Computed values

Within r2SCAN meta-GGA, monoclinic Pd6Au3Pb in P2_1/m is found to have a density of 14.43 g/cm³, an energy above competing phases of 35 meV/atom, a cohesive energy of 3.93 eV/atom and a states at Fermi level of 0.39 per eV per atom.
orthorhombic Y2Cu5Al5 in Pmmm was studied in RPBE, where its adsorption energy of Cl by RPBE equals -2.125 eV.